With rVV10, we obtain for a substitutional vanadium impurity at the Zr site in ZrBr<sub>2</sub>I<sub>2</sub> (space group P-1) (1 in every 6 substituted) (remark: doubtful: it relaxed to a cell whose proportions differ from the given one's by over 8%) a net spin moment of the cell of 1 μB and a largest spin moment on one atom of 1.045 μB.
With r2SCAN+D3(BJ), we obtain for a substitutional Nb impurity at the Hf site (Nb<sub>Hf</sub>) (site 3 of 4) in ordered HfS<sub>0.25</sub>Se<sub>1.75</sub> (space group Pm) (1 in every 8 substituted) (remark: doubtful) a net spin moment of the cell of 1 μB and a largest spin moment on one atom of 0.645 μB.
With DFT (PBEsol), we obtain for a substitutional Os impurity at the Rh site (Os<sub>Rh</sub>) in BaRhSbO<sub>6</sub> (space group P312) (1 in every 6 substituted) a net spin moment of the cell of 9 μB and a largest spin moment on one atom of 0.880 μB.
Calculations on a substitutional Ca impurity at the Sn site (Ca<sub>Sn</sub>) (site 2 of 2) in SnS<sub>2</sub> (space group R-3m) (1 in every 12 substituted) with rVV10 (remark: doubtful: the moment doesn't fit the electron count, so bands are partly filled on this k-mesh) yield a net spin moment of the cell of 1.38 μB and a largest spin moment on one atom of 0.188 μB.
With DFT (PBEsol), we obtain for P substituting for O (next to 3 Nb) in R-Nb2O5 (space group C2/m) (1 in 30) a net spin moment of the cell of 1 μB and a largest spin moment on one atom of 0.476 μB.
With DFT-LDA, we obtain for neutral antisite Te on the I sublattice (Te<sub>I</sub>) in Cs<sub>4</sub>TeHI (space group I4mm) (35-site supercell) (remark: doubtful) a net spin moment of the cell of 0.000 μB and a largest spin moment on one atom of 0.000 μB.
With HSEsol, we obtain for Zn substituting for Fe (site 3 of 3) in Ba3TiFe2O9 (space group P-3m1) (1 in 4) a net spin moment of the cell of 8 μB and a largest spin moment on one atom of 2.702 μB.
With TPSS, we obtain for a substitutional Au impurity at the Sn site (Au<sub>Sn</sub>) in cotunnite-type SnCl<sub>2</sub> (space group Pnma) (1 in every 8 substituted) a net spin moment of the cell of 1 μB and a largest spin moment on one atom of 0.424 μB.
With r2SCAN meta-GGA, we obtain for a substitutional Mo impurity at the Zn site (Mo<sub>Zn</sub>) in ZnGa<sub>2</sub>O<sub>4</sub> (space group I4<sub>1</sub>/amd) (1 in every 4 substituted) (remark: doubtful: the moment doesn't fit the electron count, so bands are partly filled on this k-mesh) a net spin moment of the cell of 3.708 μB and a largest spin moment on one atom of 2.904 μB.
Calculations on a substitutional Cu impurity at the Pb site (Cu<sub>Pb</sub>) in rhombohedral Cs<sub>4</sub>PbBr<sub>6</sub> (1 in every 4 substituted) with optPBE-vdW yield a net spin moment of the cell of 1.004 μB and a largest spin moment on one atom of 0.432 μB.
Calculations on Hg substituting for In (site 1 of 3) in In5Al2As7 (space group I-4m2) (1 in 10) with HSE06 hybrid DFT (remark: doubtful) yield a net spin moment of the cell of 0.000 μB and a largest spin moment on one atom of 0.000 μB.
With r2SCAN meta-GGA, we obtain for ScAg<sub>3</sub>As<sub>2</sub>O<sub>7</sub>N (space group Cm) (small pair separation) a net spin moment of the cell of 2 μB and a largest spin moment on one atom of 0.834 μB.